First-principles data

At the WC level, vanadium replacing tantalum in AlB2-type TaB2 (space group P6/mmm) (on 1 of 8 sublattice sites) shows a density of states within about 0.4 eV of the Fermi level of 0.327 states/eV per atom.
According to LDA, the point defect Fe_Mn in hexagonal Co1 Mn3 (space group P6_3/mmc) (on 1 of 18 sublattice sites) (remark: doubtful: it includes the strain energy of another functional's geometry) has a substitution energy of -0.15 eV.
At the SevenNet-l3i5 (machine-learned potential) level, monoclinic B2 La4 O5 (space group C2/m) shows a shear modulus (Hill average) of 49.16 GPa, a Young's modulus (Hill average) of 128.1 GPa, a highest zone-centre vibration of the computed cell of 1375 cm⁻¹, a Poisson's ratio (Hill average) of 0.302, a longitudinal speed of sound in a polycrystal of 5.041 km/s and a transverse speed of sound in a polycrystal of 2.683 km/s.
At the HSE06 level, the (010) orthorhombic Ta1 W3 surface (space group Immm) (6.7-Å-thick slab) (remark: doubtful: it includes the strain energy of another functional's geometry) shows a surface energy of 3.71 J/m2.
At the LDA level, the (10-11) hexagonal Ge6 Mg1 Ni6 surface (space group P6/mmm) (3.8-Å-thick slab) shows a work function of 4.55 eV.
According to SevenNet-0 (machine-learned potential), monoclinic Mo1 Rh8 W3 (space group Cm) has an energy of formation of -0.33 eV/atom.
At the HSE06 level, trigonal Al4 Cu1 Ni1 (space group P-3m1) (remark: doubtful: it includes the strain energy of another functional's geometry) shows an energy of formation of -0.23 eV/atom.
At the EAM (force field) level, orthorhombic Au3 Pd5 (space group Cmmm) shows a volume of 15.6 Å³/atom.
At the MACE-MPA-0 (machine-learned potential) level, the point defect Nb_Ta in tetragonal Mo6 Ta1 V1 (space group P4/mmm) (on 1 of 4 sublattice sites) shows a substitution energy of 0.13 eV.
At the PBEsol level, cubic Pd3 S4 (space group Fd-3m) shows a density of states within about 0.4 eV of the Fermi level of 0.434 states/eV per atom.
According to HSE06, the (010) surface of In2TiF6 (space group C2/m) (7.5 Å film) has a theoretical band gap of 2.83 eV.
At the PBEsol level, the point defect Zn_Sn in tetragonal rutile SnO2 (on 1 of 8 sublattice sites) (remark: doubtful) shows a substitution energy of 4.92 eV.
According to r2SCAN, the point defect Si_B in monoclinic B1 H1 O4 Zn2 (space group P2_1) (dopant: Si, 25%) has a net spin moment of the cell of 1 μB and a largest spin moment on one atom of 0.112 μB.
At the SevenNet-l3i5 (machine-learned potential) level, cubic Ca1 Mg1 Y1 Zn1 (space group F-43m) shows a lowest optical phonon at the zone centre (negative if imaginary) of 80.19 cm⁻¹.
At the optB88-vdW level, Bi substituting for Hf in HfSnS4 (space group Imma) (1 in 4) (remark: doubtful: it includes the strain energy of another functional's geometry) shows a substitution energy of 4.93 eV.
At the PET-OMat-S+D3(BJ) (machine-learned potential) level, tetragonal Hg1 Mg2 S4 Zn1 (space group I-42m) shows an elastic constant C44 of 28.40 GPa, a Poisson's ratio (Hill average) of 0.355, a longitudinal speed of sound in a polycrystal of 4.637 km/s, a transverse speed of sound in a polycrystal of 2.200 km/s and an elastic Debye temperature of 261.7 K.